Computed values

rock-salt KF(100)/cubic SrO(100) junction, fit 2
functional: r²SCAN+rVV10 with HSE06 band edges
valence offset (film less substrate): -3.46 eV
conduction offset (film less substrate): 0.169 eV

solid solution of silver in copper
functional: r²SCAN
slope of the stacking-fault energy: -0.428 mJ/m² per at.%
stacking-fault energy of the pure metal: 51.1 mJ/m²
volume added per dissolved atom: 6.21 Å³

orthorhombic YGe(010)/cubic SrO(100) interface
functional: r²SCAN+rVV10
shortest distance across: 2.12 Å
interface dipole: 1.93 eV

trigonal Tm2O2S(01-11)/chalcopyrite CaGeN2(100) junction
functional: r²SCAN+rVV10 with HSE06 band edges
remark: 4f levels left out
valence offset (film less substrate): -0.350 eV
conduction offset (film less substrate): -0.227 eV

Ag/InAs(001) stack
functional: r²SCAN with HSE06 band edges
remark: this method failed a lab check: a barrier's change between two contacts on one III–V crystal; this method failed a lab check: a barrier's change between two nitrides or other such compounds on Si or Ge
electron barrier: -0.361 eV
hole barrier: 0.610 eV

P4/mbm KAlF4(001) on P2/c ScNbO4(110), fit 2
functional: r²SCAN+rVV10
work of separation: 0.390 J/m²
shortest distance across: 2.33 Å
interface dipole: -2.29 eV

cubic MgAl2O4(110)/cubic ZnGa2O4(110) junction
functional: r²SCAN+rVV10 with HSE06 band edges
valence offset (film less substrate): -0.301 eV
conduction offset (film less substrate): 2.55 eV

orthorhombic CaCl2(010)/orthorhombic Zn2SnO4(100) [spinel (110)] junction
functional: r²SCAN+rVV10 with HSE06 band edges
valence offset (film less substrate): 0.801 eV
conduction offset (film less substrate): 5.03 eV

orthorhombic ordered Hf0.25Ti0.75N (space group Cmmm, No. 65)
functional: r²SCAN
volume: 10.1 Å³ per atom

GaN–a-Ga2O3 interface
functional: dielectric-dependent PBE0
remark: a learned potential made the glass
calculated insulator gap: 4.69 eV

P63mc BeO(10-10) on I4/mmm BaO2(001)
functional: r²SCAN+rVV10 with HSE06 band edges
valence offset (film less substrate): -1.96 eV
conduction offset (film less substrate): 3.78 eV

ML MoSSe (Se side down)/NbS2
functional: r²SCAN+rVV10
unrelaxed work of separation: 0.342 J/m²
spacing: 3.29 Å
work function of the contact: 6.29 eV
change of vacuum level on adding the sheet: -0.136 eV

Os(0001)/Ta-ended Ta2N(10−11) (ε-Fe2N structure)
functional: r²SCAN+rVV10
work of separation: 5.44 J/m²
work of adhesion (at most twice the metal's surface energy): 5.44 J/m²
spacing: 1.88 Å

hexagonal Tm(10-11)/orthorhombic Sr2Sn(001) interface
functional: r²SCAN+rVV10
shortest distance across: 3.13 Å
interface dipole: 0.977 eV

Y3Si5/Ge(111) stack
functional: r²SCAN with HSE06 band edges
electron barrier: 0.108 eV
hole barrier: 0.545 eV

cubic PbS(100)/tetragonal ScVO4(110) junction
functional: r²SCAN+rVV10 with HSE06 band edges
valence offset (film less substrate): 3.80 eV
conduction offset (film less substrate): 0.107 eV

4H-SiC–a-SrTiO3 interface
functional: r²SCAN with hybrid band edges
remark: a learned potential made the glass
hole barrier: 2.59 eV

Pm-3m LaAlO3(110) on Pnma NdGaO3(100)
functional: r²SCAN+rVV10
work of separation: 3.69 J/m²
shortest distance across: 1.89 Å
interface dipole: -0.616 eV

P63/mmc BN(0001) on R-3m Bi2Te2S(0001)
functional: r²SCAN+rVV10 with HSE06 band edges
valence offset (film less substrate): -1.27 eV
conduction offset (film less substrate): 4.02 eV

ZrSeS on MoSe2
functional: r²SCAN+rVV10
binding energy: 15.4 meV/Å²
spacing: 3.40 Å
interface dipole: 0.0649 eV

cubic MnS(100)/X1-La2SiO5(100) interface
functional: r²SCAN+rVV10
work of separation: 0.984 J/m²
shortest distance across: 2.05 Å
interface dipole: 1.67 eV

cubic PbS(100)/spinel ZnRh2O4(100) interface
functional: r²SCAN+rVV10
work of separation: 1.22 J/m²
shortest distance across: 2.25 Å
interface dipole: -0.612 eV

fcc Au(100)/cubic MgS(100) interface
functional: r²SCAN+rVV10
remark: this method failed a lab check: work of separation
work of separation: 0.840 J/m²

tetragonal MgF2(100)/cubic NaF(100) junction
functional: r²SCAN+rVV10 with HSE06 band edges
valence offset (film less substrate): -1.42 eV
conduction offset (film less substrate): -0.628 eV

Zr6In2N (space group Fm-3m)
functional: r²SCAN
density: 7.19 g/cm³
energy above competing phases: 79 meV/atom
cohesive energy: 5.50 eV/atom
states at Fermi level: 0.91 per eV per atom

tetragonal Ta6LiC6F2 (space group P-4m2, No. 115)
functional: r²SCAN
bulk modulus: 214 GPa

Pm-3n Mo3Si(100) on Fm-3m CaO(100)
functional: r²SCAN+rVV10
shortest distance across: 2.06 Å
interface dipole: 2.39 eV

I4/mmm In(110) on P2/c NiWO4(010)
functional: r²SCAN+rVV10
shortest distance across: 2.34 Å
interface dipole: -0.516 eV

cubic SrF2(111)/hexagonal MoTe2(0001) junction
functional: r²SCAN+rVV10 with HSE06 band edges
valence offset (film less substrate): -4.47 eV
conduction offset (film less substrate): 3.39 eV

CuBS2 (space group I-42d)
functional: r²SCAN
net magnetic moment: 0.00 μB per atom

hexagonal Ti(0001)/zinc-blende AlSb(111)B interface
functional: r²SCAN+rVV10
shortest distance across: 2.71 Å
interface dipole: -0.660 eV

Fm-3m Pt(111) on P42/nmc ZrO2(101)
functional: r²SCAN+rVV10
shortest distance across: 2.07 Å
interface dipole: 0.687 eV